When gallium incorporated on the hafnium sublattice in HfC (space group Fm-3m) (rich limits from the elemental reference phases or the onset of spontaneous vacancy formation, neglecting secondary compound phases) is calculated with PBEsol on r2SCAN geometries (remark: not checked against measurements), the dissolution energy of Ga from bulk Ga (Hf-rich) is 5.14 eV and the dissolution energy of Ga from bulk Ga (C-rich) is 3.93 eV.
When an extra Ir atom in amorphous Na2Si2O5 (charge -1, Fermi level at mid-gap, mean over cells' lowest sites) is calculated with DD-PBE0 on r2SCAN geometries (remark: not checked against measurements; a learned potential made the glass), the solution energy relative to an isolated Ir atom is -0.69 eV.
We ran optB86b-vdW on r2SCAN geometries on a beryllium interstitial defect in RuSi (space group Pm-3m) (remark: not checked against measurements) and found that its solution energy of Be relative to bulk Be is 3.61 eV.
When copper incorporated on the osmium sublattice in OsAl (space group Pm-3m) (rich limits from the elemental reference phases or the onset of spontaneous vacancy formation, neglecting secondary compound phases) is calculated with PBEsol on r2SCAN geometries (remark: not checked against measurements), the dissolution energy of Cu from bulk Cu (Os-rich) is 0.06 eV and the dissolution energy of Cu from bulk Cu (Al-rich) is -0.64 eV.
When Sn on N's site in TaN (space group P-6m2) (rich limits set by the pure elements or spontaneous vacancies, ignoring other compounds) is calculated with optB86b-vdW on r2SCAN geometries (remark: not checked against measurements; may not be converged with the cell's size), the dissolution energy of Sn from bulk Sn (Ta-rich) is 9.45 eV and the dissolution energy of Sn from bulk Sn (N-rich) is 12.12 eV.
We ran optB86b-vdW on r2SCAN geometries on interstitial Cr in W2N (space group I41/amd) (remark: not checked against measurements; the host's order may not be its lowest) and found that its solution energy of Cr relative to bulk Cr is 5.09 eV.
When potassium incorporated on the aluminum sublattice in AuAl2 (space group Fm-3m) is calculated with optB86b-vdW on r2SCAN geometries (remark: not checked against measurements; may not be converged with the cell's size), the solution energy of K relative to bulk K and bulk Al is 2.99 eV.
When Cl at a vacancy trap on the N sublattice of WN (space group Pm-3m) (Cl coordinated by 4 W and 8 N, vacancy formation energy included, Cl referenced to Cl2 gas and removed N to elemental N) is calculated with r2SCAN+rVV10 on rescaled r2SCAN geometries (remark: not checked against measurements), the energy of solution ΔE_sol (ZPE not included) is 2.95 eV and the E_sol incl. r2SCAN ZPE is 3.00 eV.
We ran optB86b-vdW on r2SCAN geometries on gold incorporated on the ruthenium sublattice in RuTi (space group Pm-3m) (rich limits from the elemental reference phases or the onset of spontaneous vacancy formation, neglecting secondary compound phases) (remark: not checked against measurements) and found that its dissolution energy of Au from bulk Au (Ru-rich) is 1.49 eV and its dissolution energy of Au from bulk Au (Ti-rich) is -0.03 eV.
When the Br–vacancy complex in Co (space group Fm-3m) (FM, Br with 12 Co neighbors, vacancy formation energy included, Br chemical potential from HBr/H2) is calculated with PBEsol on rescaled RPBE geometries (remark: not checked against measurements), the energy of solution ΔE_sol (ZPE not included) is 2.91 eV and the dissolution energy with RPBE zero-point correction is 2.90 eV.
We ran RPBE on r2SCAN geometries on chromium incorporated on the titanium sublattice in TiAl3 (space group I4/mmm) (remark: not checked against measurements) and found that its solution energy of Cr relative to bulk Cr and bulk Ti is 1.14 eV.
We ran PBEsol on r2SCAN geometries on indium incorporated on the tungsten sublattice in W2C (space group P-31m) (remark: not checked against measurements) and found that its solution energy of In relative to bulk In and bulk W is 2.83 eV.
We ran PBEsol on rescaled r2SCAN geometries on interstitial H in NiSi2 (space group Fm-3m) (most stable site, H taken from H2 gas) (remark: not checked against measurements) and found that its energy of solution ΔE_sol (ZPE not included) is 1.27 eV and its E_sol incl. r2SCAN ZPE is 1.28 eV.
We ran PBEsol on r2SCAN geometries on indium incorporated on the rhodium sublattice in RhSi (space group Pnma) (rich limits from the elemental reference phases or the onset of spontaneous vacancy formation, neglecting secondary compound phases) (remark: not checked against measurements) and found that its dissolution energy of In from bulk In (Rh-rich) is 3.10 eV and its dissolution energy of In from bulk In (Si-rich) is 1.33 eV.
When silicon incorporated on the iridium sublattice in IrO2 (space group P4_2/mnm) (rich limits from the elemental reference phases or the onset of spontaneous vacancy formation, neglecting secondary compound phases) is calculated with r²SCAN (remark: not checked against measurements), the dissolution energy of Si from bulk Si (Ir-rich) is -4.65 eV and the dissolution energy of Si from bulk Si (O-rich) is -7.51 eV.
We ran r²SCAN on boron interstitial in amorphous Ru46W28N26 (initially placed in the largest voids and relaxed, averaged over sites) (remark: not checked against measurements; a learned potential made the glass) and found that its solution energy relative to bulk B is -0.71 eV.
We ran r²SCAN on interstitial Rh in V2N (space group P-31m) (remark: not checked against measurements) and found that its solution energy of Rh relative to bulk Rh is 4.41 eV.
When S at a vacancy trap on the Ni sublattice of Ni2Al3 (space group P-3m1) (S neighboring 7 Al, incl. Ni vacancy formation, μ_S from H2S with H2 as product, μ_Ni from pure Ni) is calculated with r²SCAN (remark: not checked against measurements), the energy of solution ΔE_sol (ZPE not included) is 2.29 eV and the E_sol (with ZPE) is 2.20 eV.
When an extra La atom in amorphous Nb2O5 (charge +3, Fermi level at mid-gap, mean over cells' lowest sites) is calculated with r2SCAN+rVV10 on r2SCAN geometries (remark: not checked against measurements; a learned potential made the glass; the glass settled further in some cells), the solution energy relative to bulk La is -9.07 eV and the solution energy relative to an isolated La atom is -13.29 eV.
We ran rev-vdW-DF2 on r2SCAN+rVV10 geometries on one CO2 molecule in a-As2Se3 (lowest-energy interstitial site of one cell, centre 2.37 Å from the nearest pristine host atom, shortest contact with the host O···As 2.97 Å) (remark: not checked against measurements; a learned potential made the glass) and found that its ΔE_sol (free gas → dissolved state, negative if exothermic) is 0.03 eV.
When an extra Ir atom in amorphous SiOₓ with x = 1.75 (charge +1, Fermi level at mid-gap, mean over cells' lowest sites) is calculated with PBEsol on r2SCAN geometries (remark: not checked against measurements; the glass is a bond-switching model), the solution energy relative to bulk Ir is 3.30 eV and the solution energy relative to an isolated Ir atom is -5.07 eV.
We ran DD-PBE0 on r2SCAN geometries on an extra Ru atom in amorphous GeSe (charge +4, Fermi level at mid-gap, mean over cells' lowest sites) (remark: not checked against measurements; a learned potential made the glass; charge or spin leaves the guest in some cells) and found that its solution energy relative to an isolated Ru atom is -4.94 eV.
When an antimony interstitial defect in CoSi2 (space group Fm-3m) is calculated with PBEsol on r2SCAN geometries (remark: not checked against measurements; a lower, disordered structure isn't counted; it pushes an atom of Co off its site), the solution energy of Sb relative to bulk Sb is 3.52 eV.
When Ir interstitial in amorphous SiOCN with an H content of 11% (+3 charge state, Fermi level at the middle of the gap, averaged over supercells using the most stable site in each) is calculated with r2SCAN+rVV10 on r2SCAN geometries (remark: not checked against measurements; the glass is a bond-switching model; charge or spin leaves the guest in some cells), the solution energy relative to bulk Ir is 9.31 eV and the solution energy relative to an isolated Ir atom is 1.74 eV.